Task: estimate the GGA-PBEsol result for AgSn4 (space group P4/nbm).
Answer: lowest zone-center optical phonon frequency (negative if imaginary) 36.99 cm^-1

Task: estimate the LDA result for Cr3C2 (space group R-3c).
Answer: lowest zone-center optical phonon frequency (negative if imaginary) -104.5 cm^-1

Q: What does GGA-PBEsol give for Ba2AuSe (space group Cmcm)?
A: The lowest zone-center optical phonon frequency (negative if imaginary) is 25.05 cm^-1.

Task: estimate the SevenNet-0 (machine-learned potential) result for Li2HgSiSe4 (space group I-42m).
Answer: lowest zone-center optical phonon frequency (negative if imaginary) 41.26 cm^-1

Q: What does MACE-MPA-0 (machine-learned potential) give for FeRh2Co (space group I-4m2)?
A: The lowest zone-center optical phonon frequency (negative if imaginary) is 139.4 cm^-1.

Q: What does PET-OMat-S (machine-learned potential) give for Zr6NbRh5 (space group Immm)?
A: The lowest zone-center optical phonon frequency (negative if imaginary) is 85.43 cm^-1.

Q: What does r²SCAN give for Nb4CrN5 (space group I4/m)?
A: The lowest zone-center optical phonon frequency (negative if imaginary) is 125.7 cm^-1.

Task: estimate the SevenNet-l3i5 (machine-learned potential) result for MgYNiCu (space group F-43m).
Answer: lowest zone-center optical phonon frequency (negative if imaginary) 88.11 cm^-1

Task: estimate the GGA-PBEsol result for Mo2AlC (space group R3m).
Answer: lowest zone-center optical phonon frequency (negative if imaginary) 175.6 cm^-1

Task: estimate the GGA-PBEsol result for Pt3In2Sb (space group Cmcm).
Answer: lowest zone-center optical phonon frequency (negative if imaginary) 64.51 cm^-1

Q: What does GGA-PBEsol give for Mg5LaY2 (space group I4/mmm)?
A: The lowest zone-center optical phonon frequency (negative if imaginary) is 89.78 cm^-1.

Q: What does MACE-MPA-0 (machine-learned potential) give for NiZn2Al6 (space group P-62m)?
A: The lowest zone-center optical phonon frequency (negative if imaginary) is 86.25 cm^-1.

Task: estimate the MACE-MPA-0 (machine-learned potential) result for NbW5Mo4 (space group P4/mmm).
Answer: lowest zone-center optical phonon frequency (negative if imaginary) 55.45 cm^-1

Q: What does GGA-PBEsol give for CoAl3 (space group P-3m1)?
A: The lowest zone-center optical phonon frequency (negative if imaginary) is 105.5 cm^-1.

Task: estimate the PET-OMAD-S+D3(BJ) (machine-learned potential) result for InAlS2Se (space group Cmc21).
Answer: lowest zone-center optical phonon frequency (negative if imaginary) 41.16 cm^-1

Task: estimate the rVV10 result for MnTa2F12 (space group P-1).
Answer: lowest zone-center optical phonon frequency (negative if imaginary) 58.40 cm^-1